DFT results

| Compound | Case | Method | Remark | Result |
|---|---|---|---|---|
| surface reaction SiCl₄* → SiCl₃* + Cl* on nickel-terminated δ-Ni₂Si(100) (axes b < a < c) precovered with 7.6 oxygen atoms/nm² | slab area 1.05 × 10⁻¹⁴ cm² per cell | r²SCAN+rVV10//rev-vdW-DF2 | the same calculation in rev-vdW-DF2 missed its lab check on clean surfaces' barriers; the layer has a lower arrangement that the search missed; the surface itself rearranges; counts from the reactant's rearranged layer; may include a further rebuilding of the surface; any barrier to entering the layer is left out | Ea,app (from the gas-phase reactant) -0.22 eV |
| Si(111)-(2×2) with adatoms and rest atoms and 0.7 HCl nm⁻² adsorbed on the initially clean surface | periodic surface cell, 1.53 nm² in area | RPBE//r²SCAN+rVV10 | a rebuilt layer, which a real surface needn't reach; r2SCAN+rVV10 missed its lab check on level shifts | shift of the vacuum level from the unmodified surface, relative to the potential deep in the slab 0.07 eV |
| regular Si–O bond in the interfacial region of Si₄O₅N₂ on Si(001) | 1.3 Å into the Si from interface 2, total charge 0, reaction: Si-O + H2 → Si-H + H-O | r²SCAN + harmonic transition-state theory | one path at one site in one model; only H's modes are counted; no tunnelling; not checked against measurements | forward kinetic isotope effect, kH/kD, at 125 °C 2.3; forward kinetic isotope effect, kH/kD, at 400 °C 2.1; kH/kD for the reverse reaction at 125 °C 4.1; kH/kD for the reverse reaction at 400 °C 2.5 |
| molecular O₂ at an interstitial site in a-In-Zn-O (In:Zn atomic ratio 1:1) | at a site beside a void where it rests at charge 0 as a triplet O2 molecule, with O bonded to In at 2.58 Å, and O bonded to Zn at 2.19 Å, Fermi level at the conduction band minimum, against O2 gas | HISS | a learned potential made the glass; not checked against measurements, and a related check on crystals missed; without dispersion; one site in one model; includes a lasting rearrangement of the glass | ΔEf (charge -1) 0.44 eV |
| I elimination from SiIOC(CH₃)(CHC(CH₃)(O))* on Sc/Si-terminated ScSi(010), lattice axes ordered c < a < b, yielding SiOC(CH₃)(CHC(CH₃)(O))* + I* | - | optB88-vdW//rev-vdW-DF2 | not checked against measurements | energy of reaction with all species adsorbed separately -0.91 eV |
| clean Pt(111) surface | C atom (bonded to 3 H and Si; one of 3 alike) of intact adsorbed SiMe3Cl, surface concentration Γ = 0.94 nm⁻² | r²SCAN ΔSCF on r²SCAN+rVV10 geometries | not checked against measurements; at best metastable, as a reacted form is lower | vacuum-referenced C 1s binding-energy shift (work function of the adsorbate-free surface added) vs. C bonded to 3 H and Si in gas-phase trimethylsilyl chloride -0.83 eV; initial-state part of the C 1s shift (relative to C bonded to 3 H and Si in gaseous SiMe3Cl, after adding the adsorbate-free surface's work function) 1.09 eV; final-state (screening) part of the C 1s shift (relative to C bonded to 3 H and Si in gaseous SiMe3Cl, after adding the adsorbate-free surface's work function) -1.92 eV |
| MoI₄ on Si-terminated Mo₃Si(110) with 7.4 preadsorbed CH₃ per nm² | slab area 1.35 × 10⁻¹⁴ cm² per cell | optB88-vdW//rev-vdW-DF2 | the same calculation in rev-vdW-DF2 missed its lab check on clean surfaces; the layer has a lower arrangement that the search missed | binding energy to the surface (negative if bound) -0.70 eV |
| the reaction Mo((CH3)3CN)(N(CH3)2)2* → Mo((CH3)3CN)(N(CH3)2)* + N(CH3)2* on Mo/N-terminated β-Mo2N(001) | - | r²SCAN+rVV10//rev-vdW-DF2 | this method puts whole depositions too far uphill; the program warned about an electronic state | energy of reaction with all species adsorbed separately 0.07 eV |
| gas-phase ligand-exchange reaction MoOCl₄ + In(CH₃)₃ → MoO(CH₃)Cl₃ + In(CH₃)₂Cl | - | transition-state theory with Eckart tunneling on ωB97M-V//ωB97X-D3(BJ) | not checked against measurements; part of the path wasn't followed, so the barrier may be higher; overstated, as the saddle lies below the reactants | log10 of the bimolecular rate constant in cm³/(molecule·s) at 100 °C (high-pressure limit) -14.2; log10 of the bimolecular rate constant in cm³/(molecule·s) at 200 °C (high-pressure limit) -14.6; log10 of the bimolecular rate constant in cm³/(molecule·s) at 300 °C (high-pressure limit) -14.8; log10 of the bimolecular rate constant in cm³/(molecule·s) at 400 °C (high-pressure limit) -15.0 |
| Si–Si bond cleavage in the SiGe cluster model Si(OH)₃-Si(SiH₃)₂GeH₃ by F⁻ in aqueous solution | 1 M etchant, 3 more waters treated explicitly, associative channel | ωB97M-V/SMD//B3LYP-D4 | this method missed its lab check; the change with temperature is unreliable | maximum Gibbs energy rise from the reactants or any minimum to a later transition state at 80 °C 49.0 kJ mol⁻¹; base-10 logarithm of the per-bond Eyring rate in s⁻¹ at 80 °C and an etchant concentration of 1 mol L⁻¹ 5.6 |
| H-terminated 4H-SiC(0001) with one H bonded to every topmost Si | recoil ejection of C from the surface, C atom 2.10 Å below the topmost atom, with 4 C-Si bonds to the surface, recoil along the outward surface normal, 0.98 nm² cell, 0 K | r²SCAN+rVV10 on r²SCAN geometries | not checked against measurements | rigid dissociation energy for loss of neutral C (no atoms relaxed) 13.32 eV |
| Ta-site-substituted KTaO₃ in the perovskite structure (4 Nb per 8 f.u.) | one SQS supercell, zero stress, Cc symmetry, apc ≤ bpc ≤ cpc | PBEsol on r²SCAN+rVV10 geometries | this method missed its lab check | high-frequency dielectric constant along a 5.58; ε∞ (E ∥ b) 5.58; ε^∞_cc 5.58 |